Crystal, System, Method, Remark, Result
"AlMe2Cl adsorbed on bare θ-TaN(0001), ending in Ta", "non-dissociative adsorption, θ = 1.12 nm⁻²", vdW-DF2, "the same calculation in r2SCAN+rVV10 missed its lab check; counts from the monomer, though the vapour can be largely dimers; the surface is metastable, as it has a lower form; at best metastable, as a reacted form is lower in r2SCAN+rVV10", adsorption energy (negative if bound) -1.50 eV
adsorbed SiBrCl₃ on Si-terminated NbSi₂(101̄2), -, r²SCAN+rVV10//rev-vdW-DF2, the same calculation in rev-vdW-DF2 missed its lab check, "adsorption energy (negative if bound) -0.44 eV; formation energy (against HCl(g), SiH4(g), HBr(g) and H2(g)) -3.71 eV"
"H₂Se on Si(100)-(2×1) where every dimer carries one OH on one atom and one H on the other, the OH always on the same side of the row", "non-dissociative adsorption, θ = 0.85 nm⁻²", rev-vdW-DF2//r²SCAN+rVV10, not checked against measurements, adsorption energy (negative if bound) -0.39 eV
CoCp2 adsorbed on α-cristobalite SiO2(101) with 4.9 Si-CH3 per nm², "coverage 0.61 per nm², intact", r²SCAN+rVV10, not checked against measurements, adsorption energy (negative if bound) -0.53 eV
adsorbed SiCl₂I₂ on Si-terminated tetragonal WSi₂(112), -, optB88-vdW//rev-vdW-DF2, the same calculation in rev-vdW-DF2 missed its lab check; an adsorbate has partly split, "adsorption energy (negative if bound) -1.78 eV; formation energy (against HCl(g), SiH4(g), HI(g) and H2(g)) -4.73 eV"
CF₄/amorphous InGaZnO₄ adsorption system with a bare substrate, "non-dissociative adsorption, θ = 0.86 nm⁻²", rev-vdW-DF2//r²SCAN+rVV10, "not checked against measurements; one small patch, and a learned potential made the glass", adsorption energy (negative if bound) -0.30 eV
SiMe3(NEt2) adsorbed on bare Cu2O(111), "non-dissociative adsorption, θ = 0.81 nm⁻²", HSE06-D3//r²SCAN+rVV10, "not checked against measurements; the surface is metastable, as it has a lower form", adsorption energy (negative if bound) -1.69 eV
"AlMe2(OiPr) adsorbed on hydroxylated monoclinic HfO2(-111), with 2.3 terminal OH, 2.3 bridging OH and 2.3 H2O per nm²", "non-dissociative adsorption, θ = 0.76 nm⁻²", HSE06-D3//r²SCAN+rVV10, "not checked against measurements; counts from the monomer, though the vapour can be largely dimers", adsorption energy (negative if bound) -2.40 eV
adsorbed CH₃NH₂ on Si-terminated C54-TiSi₂(111), -, r²SCAN+rVV10//rev-vdW-DF2, the same calculation in rev-vdW-DF2 missed its lab check, "adsorption energy (negative if bound) -0.93 eV; formation energy (against CH4(g), NH3(g) and H2(g)) 0.21 eV"
"atomic S adsorbed on hydroxylated α-Al2O3(0001), with 15.3 bridging OH per nm²", coverage 0.73 per nm², rev-vdW-DF2//r²SCAN+rVV10, not checked against measurements, adsorption energy (negative if bound) -1.72 eV
"pyridine adsorbed on 4H-SiC(0001), with one H on each top Si atom", "non-dissociative adsorption, θ = 1.02 nm⁻²", HSE06-D3//r²SCAN+rVV10, not checked against measurements, adsorption energy (negative if bound) -0.46 eV
cyclo[C(CH₂CH₃)CH₂CH₂CH₂CH]* on Rh(211), -, rev-vdW-DF2, this method missed its lab check, adsorption energy (negative if bound) -2.04 eV; formation energy (against CH4(g) and H2(g)) 3.85 eV
BH₂OC(CF₃)(CHC(CF₃)(O)) adsorbed on the Ru(0001) surface, -, r²SCAN+rVV10//rev-vdW-DF2, the same calculation in rev-vdW-DF2 missed its lab check, "adsorption energy (negative if bound) -3.92 eV; formation energy (against BH3(g), H2O(g), CH4(g), HF(g) and H2(g)) 5.06 eV"
"AlMe2Cl adsorbed on fluorinated bixbyite Y2O3(111), with 3.1 bridging F per nm²", "non-dissociative adsorption, θ = 0.52 nm⁻²", ωB97M-V//r²SCAN+rVV10, "not checked against measurements; counts from the monomer, though the vapour can be largely dimers", adsorption energy (negative if bound) -3.07 eV
"CF₄ on Si₀.₅Ge₀.₅(100) with Si–OH and Ge–H on every dimer, arranged on alternate sides of the row", "non-dissociative adsorption, θ = 0.82 nm⁻²", RPBE-D3//r²SCAN+rVV10, not checked against measurements; one random arrangement of the alloy, adsorption energy (negative if bound) -0.12 eV
CF₂O(ads) on W(110), -, RPBE//rev-vdW-DF2, "the same calculation in rev-vdW-DF2 missed its lab check; some starts fell apart, so it may be short-lived", "adsorption energy (negative if bound) -0.39 eV; formation energy (against H2O(g), CH4(g), HF(g) and H2(g)) 2.60 eV"
Ni(acac)2 adsorbed on Al/Ni-terminated NiAl(110), acac: acetylacetonate, r²SCAN+rVV10//rev-vdW-DF2, the same calculation in rev-vdW-DF2 missed its lab check, "adsorption energy (negative if bound) -2.35 eV; formation energy (against Ni(s), CH4(g), H2O(g) and H2(g)) 10.07 eV"
"AlH(CH₃)₂ on CH₃-covered, Al-terminated θ-CuAl₂(001) (CH₃ coverage 6.8 nm⁻²)", A = 1.46 nm², optB88-vdW//rev-vdW-DF2, "the same calculation in rev-vdW-DF2 missed its lab check on clean surfaces; the surface itself rearranges; the layer rearranges into a higher form than its reference, and a lower one may exist", adsorption energy (negative if bound) -0.83 eV; change in adsorption energy from the clean surface (positive if weaker) 0.74 eV
Ni(EtCp)2 adsorbed on Si-terminated NiSi2(111), -, optB88-vdW//rev-vdW-DF2, the same calculation in rev-vdW-DF2 missed its lab check, "adsorption energy (negative if bound) -1.65 eV; formation energy (against Ni(s), CH4(g) and H2(g)) 13.41 eV"
SiClI₃(ads) on hex. MoSi₂(101̄1) (Si-term.), -, RPBE//rev-vdW-DF2, the same calculation in rev-vdW-DF2 missed its lab check, "adsorption energy (negative if bound) 0.32 eV; formation energy (against HCl(g), SiH4(g), HI(g) and H2(g)) -2.08 eV"
ethyl thiol on an unpassivated cobalt (0001) surface, "non-dissociative adsorption, θ = 1.19 nm⁻²", r²SCAN+rVV10, "this method missed its lab check; at best metastable, as a reacted form is lower in r2SCAN+rVV10", adsorption energy (negative if bound) -1.44 eV
AlCl3 adsorbed on bare rutile TiO2(110), "coverage 0.87 per nm², intact", r²SCAN+rVV10, "not checked against measurements; depends on the slab's thickness; counts from the monomer, though the vapour can be largely dimers", adsorption energy (negative if bound) -2.61 eV
tBuCOOH adsorbed on β-Si3N4(0001) with 6.0 F and 6.0 NH per nm², "non-dissociative adsorption, θ = 0.67 nm⁻²", rev-vdW-DF2//r²SCAN+rVV10, not checked against measurements, adsorption energy (negative if bound) -0.70 eV
HF adsorbed on bare GaSb(110), "coverage 0.63 per nm², intact", RPBE-D3//r²SCAN+rVV10, the same calculation in r2SCAN+rVV10 missed its lab check, adsorption energy (negative if bound) -0.31 eV